Calculated properties

formula, space group, system, functional, calculated band gap [eV]
NaH3N3C3O3Cl, R3m, "-2.25% biaxial strain in the (0001) plane, other dimensions held", HLE16, 4.90
RhCo2Sn, P4/mmm, -, WC, 0.00